Simulation summary

At the PBE0-D3(BJ) level, the gas-phase reaction MoCp2H2 → MoCp2 + H2 (remark: not checked against measurements) shows a reaction entropy at 298 K and 1 bar of 140 J/(mol K).
At the ωB97X-D3(BJ) level, the gas-phase ligand exchange Ti(CH3)2Br2 + Al(CH3)3 → Ti(CH3)3Br + Al(CH3)2Br shows an entropy of reaction at 298 K and 1 bar of 17.5 J/(mol K) and a zero-point energy difference (products minus reactants) of -3.1 kJ/mol.
According to ωB97X-D3(BJ), the gas-phase ligand exchange SiH2(CH3)(N(CH3)2) + Al(CH3)3 → SiH(CH3)2(N(CH3)2) + AlH(CH3)2 has an entropy of reaction at 298 K and 1 bar of 4.5 J/(mol K) and a zero-point energy difference (products minus reactants) of -0.3 kJ/mol.
According to ωB97X-D3(BJ), the gas-phase ligand exchange Rh(Me-amd)(CO)2 + SiH2Cl2 → RhCl(CO)2 + SiH2ClN(C(CH3)(NCH3))(CH3) (Me-amd: N,N'-dimethylacetamidinate) has an entropy of reaction at 298 K and 1 bar of 19.9 J/(mol K) and a zero-point energy difference (products minus reactants) of 0.7 kJ/mol.
At the ωB97X-D3(BJ) level, the W(CH₂)(CH₃)₅ + H₂O abstraction channel of the gas-phase W(CH₃)₆ + OH reaction (remark: a species has a lower, rearranged form) shows an entropy of reaction at 298 K and 1 bar of 29.9 J/(mol K) and a zero-point energy difference (products minus reactants) of -4.3 kJ/mol.
At the ωB97X-D3(BJ) level, the gas-phase ligand exchange TaBr5 + SiH(CH3)3 → TaHBr4 + SiBr(CH3)3 shows an entropy of reaction at 298 K and 1 bar of 13.6 J/(mol K) and a zero-point energy difference (products minus reactants) of 0.5 kJ/mol.
At the PBE0-D3(BJ) level, the gas-phase reaction Ti(OMe)3(OSiMe3) → Ti(OMe)3 + OSiMe3 (remark: not checked against measurements) shows a reaction entropy at 298 K and 1 bar of 190 J/(mol K).
At the ωB97X-D3(BJ) level, the vapor-phase conversion of NbBr₅ and SiH₂Cl₂ into NbHBr₄ and SiHBrCl₂ by exchange of ligands shows an entropy of reaction at 298 K and 1 bar of 17.8 J/(mol K) and a zero-point energy difference (products minus reactants) of 0.4 kJ/mol.
According to ωB97X-D3(BJ), the gas-phase abstraction Ir(cod)Cp + OH → Ir(cyclo[CH2CH2CHCHCH2CHCHCH])Cp + H2O (cod: 1,5-cyclooctadiene) has an entropy of reaction at 298 K and 1 bar of 17.3 J/(mol K) and a zero-point energy difference (products minus reactants) of -4.6 kJ/mol.
According to ωB97X-D3(BJ), the gas-phase ligand exchange Mo((CH3)3CN)2(N(CH3)2)2 + BH3 → MoH((CH3)3CN)2(N(CH3)2) + BH2N(CH3)2 has an entropy of reaction at 298 K and 1 bar of 9.5 J/(mol K) and a zero-point energy difference (products minus reactants) of 12.5 kJ/mol.
At the ωB97X-D3(BJ) level, the homogeneous gas-phase protolytic reaction between SiH(CH₃)₃ and CH₃SH producing Si(CH₃)₃(SCH₃) and H₂ shows an entropy of reaction at 298 K and 1 bar of -36.1 J/(mol K) and a zero-point energy difference (products minus reactants) of -12.5 kJ/mol.
According to ωB97X-D3(BJ), the gas-phase ligand exchange Rh(hfac)(CO)2 + Si2H6 → RhH(CO)2 + CF3C(O)CHC(CF3)OSiH2SiH3 (hfac: hexafluoroacetylacetonate) has an entropy of reaction at 298 K and 1 bar of 50.0 J/(mol K) and a zero-point energy difference (products minus reactants) of -2.4 kJ/mol.